First-principles data

HSE06 ΔSCF on r2SCAN+rVV10 geometries run on amorphous SiO2 with 4.1 Si-CH3 per nm², C atom (in a molecule with no bond to the surface; bonded to O and 2 C; one of 2 alike) of intact adsorbed hexafluoroacetylacetone (enol), coverage 0.69 per nm² (remark: not checked against measurements; one small patch, and a learned potential made the glass; at best metastable, as a reacted form is lower) finished: ΔEB(C 1s) vs. C bonded to O and 2 C in Hhfac(g) (heavy-neighbor distances 1.23, 1.43 and 1.54 Å) = -1.37 eV